{"formula": "Nb16FeRu8B16", "sg": "P1", "case": "no spin", "xc": "r2SCAN", "enthalpy of formation [eV per atom]": -0.57}
{"formula": "triclinic O32 Os1 Zr15", "sg": "P1", "xc": "r2SCAN", "enthalpy of formation [eV per atom]": -3.54}
{"formula": "tetragonal Ga4 Ir5 Zn1", "sg": "P4/mmm", "xc": "r2SCAN", "enthalpy of formation [eV per atom]": -0.44}
{"formula": "triclinic Mg1 S8 Sc6", "sg": "P-1", "xc": "r2SCAN", "enthalpy of formation [eV per atom]": -2.10}
{"formula": "rhombohedral Gd2 Ni1 Ru3", "sg": "R-3m", "xc": "r2SCAN", "enthalpy of formation [eV per atom]": -0.29}
{"formula": "trigonal N1 Sc6 Zr2", "sg": "P-3m1", "xc": "r2SCAN", "enthalpy of formation [eV per atom]": -0.41}
{"formula": "trigonal Er3 Ir2 Li1", "sg": "P-3m1", "xc": "r2SCAN", "enthalpy of formation [eV per atom]": -0.82}
{"formula": "orthorhombic Cd1 Mg16 O24 Sr7", "sg": "Fmm2", "xc": "r2SCAN", "enthalpy of formation [eV per atom]": -2.81}
{"formula": "LiNdTiO4", "sg": "P4/nmm", "xc": "r2SCAN", "enthalpy of formation [eV per atom]": -3.31}
{"formula": "Gd6FeSb2", "sg": "P-62m", "xc": "r2SCAN", "enthalpy of formation [eV per atom]": -0.68}
{"formula": "monoclinic O7 Rb2 W2", "sg": "P21/c", "xc": "HSE06", "enthalpy of formation [eV per atom]": -2.19}
{"formula": "monoclinic Cu24 P7 S16 Sb1 Se16", "sg": "Cm", "xc": "r2SCANh", "enthalpy of formation [eV per atom]": -0.31}
{"formula": "monoclinic La7 O48 Sb8 Sr1 Ti8", "sg": "C2", "xc": "r2SCANh", "enthalpy of formation [eV per atom]": -2.80}
{"formula": "cubic Ga1 Ta24 W7", "sg": "Fm-3m", "xc": "r2SCAN", "enthalpy of formation [eV per atom]": -0.04}
{"formula": "triclinic Ir8 N1 Si4 Y8", "sg": "P-1", "case": "without spin polarization", "xc": "r2SCAN", "enthalpy of formation [eV per atom]": -0.99}
{"formula": "orthorhombic C1 V3", "sg": "C2221", "xc": "r2SCAN", "enthalpy of formation [eV per atom]": -0.35}
{"formula": "rhombohedral Al15 Ga1 O32 Zn8", "sg": "R-3m", "xc": "r2SCANh", "enthalpy of formation [eV per atom]": -2.88}
{"formula": "cubic Rh4 Sb3 Sn1 Ti4", "sg": "P-43m", "xc": "r2SCAN", "enthalpy of formation [eV per atom]": -0.86}
{"formula": "CuHgInTe3", "sg": "C2221", "xc": "r2SCAN", "enthalpy of formation [eV per atom]": -0.31}
{"formula": "orthorhombic Ga1 Ho3 S6", "sg": "Cmc21", "xc": "r2SCAN", "enthalpy of formation [eV per atom]": -2.02}
{"formula": "monoclinic As1 Be2 Ge2 P3", "sg": "C2", "xc": "r2SCAN", "enthalpy of formation [eV per atom]": -0.31}
{"formula": "tetragonal Mn1 Si1 Sm1", "sg": "P4/nmm", "xc": "r2SCAN", "enthalpy of formation [eV per atom]": -0.65}
{"formula": "AgP", "sg": "F-43m", "xc": "r2SCAN", "enthalpy of formation [eV per atom]": 0.61}
{"formula": "orthorhombic Bi3 In3 Pu2", "sg": "Pmmm", "xc": "r2SCAN", "enthalpy of formation [eV per atom]": -0.44}
{"formula": "monoclinic Ge1 Sc5 Te4", "sg": "C2/m", "xc": "r2SCAN", "enthalpy of formation [eV per atom]": -1.28}
{"formula": "Ti2BN", "sg": "Cmcm", "xc": "r2SCAN+rVV10", "enthalpy of formation [eV per atom]": -1.49}
{"formula": "rhombohedral Bi3 In1 Se6", "sg": "R3m", "xc": "HSE06+D3", "enthalpy of formation [eV per atom]": -0.47}
{"formula": "petzite (Ag3AuTe2)", "xc": "r2SCAN+rVV10", "enthalpy of formation [eV per atom]": -0.08}
{"formula": "cubic Nb1 O1 Sc3", "sg": "Pm-3m", "xc": "r2SCAN", "enthalpy of formation [eV per atom]": -1.16}
{"formula": "hexagonal Hf4 N5 Nb1", "sg": "P-6m2", "xc": "r2SCAN", "enthalpy of formation [eV per atom]": -1.69}
{"formula": "orthorhombic Sn2 Ta1", "sg": "Fddd", "xc": "LDA", "enthalpy of formation [eV per atom]": -0.08}
{"formula": "rhombohedral Bi1 In2 Se1", "sg": "R-3m", "xc": "r2SCAN+rVV10", "enthalpy of formation [eV per atom]": -0.25}